DFT (PBEsol) run on SrAg₄Ge₂(100) slab (Cmmm), t_film = 4.4 Å finished: density of states within about 0.2 eV of the Fermi energy = 0.415 states/eV per atom
optB88-vdW run on RuPdP(110) slab (F-43m), t_film = 7.8 Å finished: density of states within about 0.2 eV of the Fermi energy = 0.606 states/eV per atom
hybrid DFT (HSE06) run on MgTaRh₂ (P4/mmm) finished: density of states within about 0.2 eV of the Fermi energy = 0.508 states/eV per atom, average Fermi velocity = 4.733 10⁵ m/s
BEEF-vdW run on CrRu2 (C2/m), (001) surface, 12.0 Å film finished: density of states within about 0.2 eV of the Fermi energy = 1.169 states/eV per atom, spin polarization near the Fermi level = 3.72 %, maximum local spin moment = 2.055 μ_B
hybrid DFT (HSE06) run on Hf2Zr3Rh3 (Immm), (100) surface, 8.5 Å film finished: density of states within about 0.2 eV of the Fermi energy = 0.480 states/eV per atom
DFT (r2SCAN) run on Ti₂Ni₂CuAl₅(100) slab (P4/mbm), t_film = 8.7 Å finished: density of states within about 0.2 eV of the Fermi energy = 0.619 states/eV per atom
r²SCAN+SOC run on Hf2RuAu6 (C2/m) finished: density of states within about 0.2 eV of the Fermi energy = 0.346 states/eV per atom
BEEF-vdW run on NbRu₃Co₂Al₄(110) slab (P4mm), t_film = 8.5 Å finished: density of states within about 0.2 eV of the Fermi energy = 0.754 states/eV per atom
DFT (LDA) run on Mo₂P₃As(010) slab (Cm), t_film = 6.3 Å finished: density of states within about 0.2 eV of the Fermi energy = 0.840 states/eV per atom
v2-sregTM run on HfZr₂Ga₂ (P4/mbm) finished: density of states within about 0.2 eV of the Fermi energy = 1.132 states/eV per atom
DFT (PBEsol) run on ZrNb₃C₂N₂(110) slab (P4/mmm), t_film = 4.5 Å (remark: doubtful) finished: density of states within about 0.2 eV of the Fermi energy = 0.539 states/eV per atom
DFT (r2SCAN) run on CrRh₃ (Pm-3m) finished: density of states within about 0.2 eV of the Fermi energy = 0.934 states/eV per atom, average Fermi velocity = 5.272 10⁵ m/s, spin polarization near the Fermi level = 23.06 %, maximum local spin moment = 2.694 μ_B